Simulation summary

According to HSE06 on r2SCAN geometries, a Zn atom (bonded to 5 O; to 4 O without the defect; 2.74 Å from the defect) at interstitial H (charge -1; as a hydroxyl; nearest metals Zn at 2.5 Å, Zn at 2.6 Å, Zn at 2.7 Å, Zn at 2.8 Å and Zn at 2.9 Å) in amorphous gallium zinc oxide with an atomic Ga:Zn ratio of 1:5 (remark: such values missed their lab check; a learned potential made the glass; metals trap two of the electrons, and in HSE06 such forms are almost never as stable as charge +1; includes a lasting rearrangement of the glass) has a nuclear quadrupole coupling constant C_Q of ⁶⁷Zn of 22.0 MHz.

According to DFT-PBEsol, the band of the symmetric N-C stretch of CH3 bonded to N (3 modes per cell) at the reacting site after the step O-SiMe3* + Sn(NMe2)4 → O-Sn(NMe2)3* + SiMe3(NMe2) (earlier: SiMe3(NMe2) binds at O-H and loses NMe2 as HNMe2) on OH-terminated α-cristobalite SiO₂(101) with 4.9 single Si-OH groups per nm² (supercell cross-section 1.6 nm²) (remark: such values missed their lab check in r2SCAN+rVV10; the product may have lower forms) has a harmonic vibrational frequency (intensity-weighted average) of 939 cm^-1.

At the optB88-vdW on rev-vdW-DF2 geometries level, an ordered monolayer of the phosphonic acid C7H9O3P (R-PO(OH)2 → RPO3H* + ½ H2, R = benzyl) on bare Ru(0001) (3.97 molecules per nm², 2 per cell) (remark: not checked against measurements; noisy by about 0.05 eV) shows a work function of the surface without the monolayer of 5.33 eV.

According to DFT-r2SCAN, an H atom (of a hydroxyl; nearest O at 0.971 and 2.59 Å; its O has Zn at 2.04 Å (which has 4 O), Ga at 2.13 Å (6 O), In at 2.47 Å (5 O)) at interstitial H (charge -1; as a hydroxyl; nearest metals Zn at 2.4 Å, Ga at 2.4 Å, In at 2.7 Å, Zn at 2.8 Å and Zn at 2.8 Å) in non-crystalline In–Ga–Zn oxide with [In]:[Ga]:[Zn] = 1:3:2 (remark: such values missed their lab check, which had only other elements; a learned potential made the glass; metals trap two of the electrons, and in HSE06 such forms are almost never as stable as charge +1) has a ²H quadrupolar coupling constant (C_Q) of 0.290 MHz and an EFG asymmetry parameter η of 0.04.

At the harmonic transition-state theory on optB88-vdW//rev-vdW-DF2 level, the reaction Ir(cod)(Cp)* → Ir(cod)* + (Cp)* on Ir(111) precovered with 7.4 O per nm² (1.61 nm² cell, cod: 1,5-cyclooctadiene) (remark: the same calculation in rev-vdW-DF2 missed its lab check on clean surfaces' barriers; DFT didn't follow the whole path; may be too fast, as any rise to the separated fragments isn't counted) shows a log10 of the rate constant of the forward reaction in s⁻¹ at 200 °C of -3.3, a log10 of the rate constant of the forward reaction in s⁻¹ at 300 °C of -0.3 and a log10 of the rate constant of the forward reaction in s⁻¹ at 400 °C of 1.8.

At the HSE06 ΔSCF on r2SCAN+rVV10 geometries level, a C atom (in a molecule with no bond to the surface; bonded to 3 H and N; one of 6 alike) of intact adsorbed ZrCp(NMe2)3 on hydroxylated alpha-phase Al₂O₃ (0001) with 15.3 × 10¹⁴ bridging OH groups per cm² (adsorption density 0.73 nm⁻²) (remark: its lab check passed, but had no case like this) shows a C 1s binding energy (referenced to the vacuum level of the adsorbate-free surface, calibrated to one measured line) of 289.58 eV.

According to PBEsol + harmonic transition-state theory on rescaled r2SCAN geometries and vibrations, Br hopping between interstitial positions in AlNi₃ (Pm3̄m) (Br displaces a lattice Ni atom and takes its site en route, HBr and H₂ partial pressures of 1 bar each, dilute-solution approximation, compound formation neglected) (remark: not checked against measurements; run without spin, though r2SCAN would give the crystal moments; the small cell strains the interstitial, raising its energy; the small cell strains the saddle, raising its energy) has a log10 permeability in atoms/(m·s) at 100 °C of -71.8, a log10 permeability in atoms/(m·s) at 400 °C of -32.2 and a log10 permeability in atoms/(m·s) at 800 °C of -13.9.

At the LAK on r2SCAN geometries level, a Ga atom (bonded to 4 O; 3.00 Å from the defect) at interstitial H (charge -1; as H on metal; nearest metals Zn at 1.6 Å, Ga at 2.2 Å, Ga at 2.6 Å, Ga at 3.0 Å and Zn at 3.1 Å) in non-crystalline In–Ga–Zn oxide with [In]:[Ga]:[Zn] = 1:1:4 (remark: such values missed their lab check; a learned potential made the glass; usually not the lowest form at this charge; includes a lasting rearrangement of the glass) shows a quadrupole interaction constant C_Q of the ⁷¹Ga nucleus of -21.1 MHz.

At the PBEsol + harmonic transition-state theory on rescaled r2SCAN geometries and vibrations level, an additional Cl atom in a-Ti₄₂Si₈N₅₀ (over-barrier hopping only, averaged over simulation cells) (remark: not checked against measurements; a most stable site has a host atom moved to another place, and a lower one may have been missed; the glass itself settled at a site, which makes this unsure; a site's energy may be too low, if the glass itself settled; the glass itself settled at a saddle, which makes this unsure; mostly host atoms move at a saddle, so the prefactor is poor; for H in metallic glasses such barriers are mostly above the measured ones; a learned potential made the glass; may be off by several orders of magnitude) shows a log10 diff. coeff. (m²/s) at 25 °C of -72.5, a log10 diff. coeff. (m²/s) at 100 °C of -59.3 and a log10 diff. coeff. (m²/s) at 400 °C of -36.0.

At the r2SCAN+rVV10 level, the ligand transfer F* + AlCl(CH3)2 → Cl* + AlF(CH3)2, which hands Cl to a top Pb atom (originally bonded to 7 F) on (111) surface of β-PbF₂ (1.35 nm^2 surface supercell) shows a ΔZPE of adsorption before reaction of 0.04 eV.

At the DFT-PBEsol level, antipolar o-ZrO₂ (Pbca) with 12.5% Sc cation substitution compensated by 3.12% vacancies on the O sublattice (εxx = εyy = -2% referred to the polar phase's (111) plane, this phase's own lowest-energy orientation, one SQS realization, Zr₂₈Sc₄O₆₂) (remark: not checked against measurements) shows a min(apc, bpc, cpc) of 4.987 Å, an intermediate pseudocubic lattice parameter of 5.062 Å and a largest of the three pseudocubic cell lengths of 5.183 Å.

At the DFT-HSE06 level, a Zr atom (bonded to 6 O at 2.12 to 2.29 Å; 2.1 Å from the defect's centre; 1.4 Å into the orthorhombic Hf0.5Zr0.5O2 from the interface) at an O vacancy (charge -1; spin moment 1 μB; at the interface) in a stack of amorphous Al₂O₃ with an orthorhombic Hf₀.₅Zr₀.₅O₂(100) overlayer (remark: one small model of the interface; the alloy is an ordered stand-in) shows a ground-state intrinsic atomic orbital (IAO) charge on the zirconium atom of 1.18 e.

According to binary-encounter-Bethe (BEB) theory on G0W0 levels//ωB97X-D3(BJ), gaseous BF2(NH2) (name: aminodifluoroborane) (remark: not checked against measurements) has an electron-impact TICS at 12 eV of 0.0266 Å², an electron-impact TICS at 15 eV of 0.252 Å², an electron-impact TICS at 20 eV of 1.10 Å², an electron-impact TICS at 30 eV of 3.08 Å², an electron-impact TICS at 50 eV of 5.17 Å² and an electron-impact TICS at 70 eV of 5.98 Å².

According to r2SCAN+rVV10, fluorinated cubic bixbyite Y₂O₃(111) (initial bridging F density 3.1 nm⁻²) at an adsorbed HF coverage of 4.1 nm⁻² (1.94 nm^2 surface supercell) (remark: a rebuilt layer, which a real surface needn't reach; from a provisional projection) has a pre-modification mean ICOHP of intact back-bonds to F and O at surface Y sites that receive 1 added F of -3.57 eV and a bond-averaged ICOHP after surface treatment for the surviving backbonds to F and O of a surface Y atom with 1 newly attached F of -3.25 eV.

At the RPBE//rev-vdW-DF2 level, the loss of one H atom from adsorbed CCHCHCHCCHCHC to the Pt(111) surface, leaving CCHCHCCCHCHC* and H* shows an activation energy from the adsorbed reactant of 0.49 eV.

At the ωB97M-V/SMD//B3LYP-D4 level, the aqueous cleavage of the Si-As bond of SiH2(OH)-AsH2 (a cluster model of arsenic-doped silicon) by HF with H3O⁺ (explicit solvation by 3 extra waters, 1 molar etchant in preassociated form, associative channel) (remark: this method missed its lab check; in ωB97M-V/SMD it lies below a neighboring minimum, so is no barrier from that side) shows a Gibbs free energy change at 25 °C from the isolated reactants to the third transition state (transfer of hydrogen) of 23.6 kJ/mol.

At the DFT-HSE06 level, the point defect Taᵢ in Bi₃SbTe₆ (R3̄m) (ordered alloy) (remark: a charge may not be stable; a lower state may be missing; this method missed its lab check on levels) shows a no-phonon line energy for hole trapping by the defect in charge state +2 of 0.43 eV, a reorganization energy for hole capture by the q = +2 defect of 0.16 eV, an average phonon energy for hole capture in charge state +2 of 11 meV, a lower limit on the Huang–Rhys factor for hole capture by a center of charge +2 of 14.0, a classical hole capture barrier from the configuration coordinate diagram (initial charge +2) of 0.12 eV and an emission peak energy for radiative hole capture in charge state +2 of 0.27 eV.

At the optB88-vdW//rev-vdW-DF2 level, SiCl₄ adsorbed on Co/Si-terminated CoSi(100) precovered with 1.9 (EtCp) per nm² (cell cross-section 1.56 nm^2) (remark: the same calculation in rev-vdW-DF2 missed its lab check on clean surfaces) shows an adsorbate binding energy (negative = attractive) of -0.71 eV.

At the DFT-r2SCAN level, a single oxygen vacancy with an added NH unit near the amorphous Al₂O₃/amorphous InGaZnO₄ heterointerface (depth in a-InGaZnO₄ = 6.4 Å, relative to interface 1) (remark: one site in one model; the glass itself may hold the carrier; the passivant doesn't stay bonded at the defect; includes a wider rearrangement of the stack; an unsure charge correction; its depth differs with its charge; the same calculation in HSE06 missed its lab check) shows a (+4/0) charge transition level above the VBM of amorphous InGaZnO₄ of 1.14 eV.

According to rev-vdW-DF2, the band of the bend of OH bonded to two Hf (the higher in wavenumber of 2 such; 2 modes per cell) at the reacting site before the step O-H* + Si(nPr)Cl3 → O-Si(nPr)Cl2* + HCl on hydroxylated (1̄11) face of monoclinic-phase HfO₂ with singly coordinated OH at 2.3 nm⁻² and bridging OH at 2.3 nm⁻² (supercell cross-section 1.3 nm²) (remark: not checked against measurements) has a per-cell infrared absorption intensity for light polarized normal to the surface of 1.4 km/mol.

According to DFT-PBEsol, Ag diffusion along the Σ17 (410)[001] symmetric tilt grain boundary in fcc Cu (remark: the same calculation in r2SCAN missed its lab check; may depend on the cell's width) has an Em of the Ag interstitial/interstitialcy along [001] of 1.11 eV and an Em of the Ag interstitial/interstitialcy along [14̄0] of 2.04 eV.

At the r2SCAN+rVV10 level, a ferroelectric orthorhombic (Pca2_1) Hf₀.₅Zr₀.₅O₂ (001) film sandwiched between short-circuited SrO-terminated SrVO₃(001) electrodes (8 cation planes thick, ordered alloy, cubic perovskite SrVO3 strained to fit the film, abrupt single-domain model, polarization counted from cubic fluorite) (remark: not checked against measurements; the electrode is strained by up to 6.8%; sensitive to spin) shows an out-of-plane internal field E_int in the film (positive if parallel to the polarization) of 4.2 MV/cm.

At the r2SCAN + T-matrix and Boltzmann transport level, the point defect Niᵢ in zinc-blende BP (charge state +1, 1 unpaired electron, free-carrier scattering neglected, defect concentration 1 × 10²⁰ cm⁻³) (remark: this method missed its lab check on dopants that give free carriers; leaves out scattering by the defect's spin or reorientation; sensitive to a small gap between the defect's levels) shows a reduction in lattice thermal conductivity at 300 K of 66 % and an increase in thermal resistivity at 300 K of 4.1 m K/kW.

According to rev-vdW-DF2, the reaction MoCp(CO)2(NO)* → Mo(CO)2(NO)* + (Cp)* on Mo(110) precovered with 11.4 O per nm² (cell cross-section 1.75 nm^2) (remark: this method missed its lab check on clean surfaces' barriers; the layer has a lower arrangement that the search missed; the layer rearranges into a higher form than its reference, and a lower one may exist; the clean surface's value is doubtful) has a coverage-induced shift of the transition-state energy from its clean-surface value, both relative to the gas phase of 3.76 eV.

According to TASK, interstitial H near the interface of amorphous Al2O3 on ZnO(11-20) (5.5 Å into ZnO from interface 1, bonded to 1 O in charge state +1 and to 3 Zn in charge state -1) (remark: one site in one model; the same calculation in HSE06 missed its lab check) has a trap energy ET − EV for the +1/-1 transition, with respect to the ZnO valence band of 2.18 eV.

At the HISS level, oxygen vacancy (V_O) close to the interface between amorphous La₂O₃ and amorphous HfO₂ (d = 3.5 Å from interface 1 into a-La₂O₃, local coordination 4 × La) (remark: one site in one model; a metastable level in HSE06; the glass itself may hold the carrier; includes a wider rearrangement of the stack; not converged with the cell's size; the same calculation in HSE06 missed its lab check) shows a (+1/0) charge transition level above the VBM of amorphous La₂O₃ of 4.48 eV, a (0/-1) charge transition level above the VBM of amorphous La₂O₃ of 5.16 eV and a (-1/-2) charge transition level above the VBM of amorphous La₂O₃ of 4.88 eV.

According to DFT-PBEsol, (Li, Ti)-codoped w-GaN with Li on 4.17% and Ti on 8.33% of cation sites (zero external stress, single Ga₄₂Ti₄Li₂N₄₈ SQS cell, concerted ferroelectric switching via layered hexagonal geometry) (remark: not checked against measurements) has a ferroelectric switching barrier of 353.3 meV per formula unit, a reaction energy of polarization switching, E_final − E_initial, without dopant rearrangement of -5.0 meV per formula unit and a spontaneous polarisation along c, taken as half the switched charge of 131.7 μC/cm².

According to rev-vdW-DF2, an ordered monolayer of the thiol C10H5F17S (R-SH → RS* + H*, R = 1H,1H,2H,2H-perfluorodecyl, H* on a surface anion) on clean rutile SnO₂ (110) surface (1-molecule cell, 2.33 molecules/nm²) (remark: this kind of calculation missed its lab check; sensitive to the slab's thickness; such changes were mostly too negative) has a WF shift vs. uncoated substrate (flat-band vacuum-level step) of -0.06 eV.

At the DD-PBE0 on HSE06 geometries level, F on O's site next to Ti on Zr's site in monoclinic ZrO2 (P21/c) (charge -1, spin 1, on the O site with 3 Zr at a mean 2.09 Å, about C1 symmetry, nucleus: Zr with 7 O at 2.09 to 2.27 Å, 3.28 Å from the atom with the most spin) (remark: not checked against measurements) shows a CQ(⁹¹Zr) of 14.2 MHz.

According to r2SCAN ΔSCF, an O atom (neighbours Ga at 1.85 Å (which has 4 O), In at 2.09 Å (5 O), In at 2.17 Å (5 O); 2.74 Å from the defect) at an O vacancy with one H 3.4 Å away (charge -1; as H on metal; the missing O was bonded to 2 In, 1 Ga and 1 Zn; the metals nearest to the vacant site are In at 1.5 Å, In at 1.8 Å, In at 2.6 Å, In at 2.8 Å and Ga at 3.4 Å) in amorphous In-Ga-Zn oxide (In:Ga:Zn = 2:3:1) (remark: not checked against measurements; a learned potential made the glass; metals trap two of the electrons, and in HSE06 such forms are almost never as stable as charge +1; without the cell's charged background, about 0.2 eV higher per unit of positive charge) has an O 1s core-level shift (CLS) from the mean O binding energy in the pristine film of 0.32 eV.

At the binary-encounter-Bethe (BEB) theory on G0W0 levels//ωB97X-D3(BJ) level, gaseous Nb(OH) (name: hydroxoniobium) (remark: not checked against measurements) shows an electron-impact TICS at 8 eV of 0.532 Å², an electron-impact TICS at 10 eV of 1.69 Å², an electron-impact TICS at 12 eV of 2.69 Å², an electron-impact TICS at 15 eV of 4.16 Å², an electron-impact TICS at 20 eV of 5.99 Å² and an electron-impact TICS at 30 eV of 7.95 Å².

At the B3LYP-D4/C-PCM level, the aqueous oxidation of the Si-H bond of SiH2(CH3)-H (a cluster model of hydrogen-rich SiC or SiCO) by H2O2 (one-step oxidation, [etchant] = 1 M, 3 extra explicit H2O) (remark: this method missed its lab check) shows a ΔG at 25 °C from the lower to the upper of the two points defining the ωB97M-V barrier of 140.6 kJ/mol.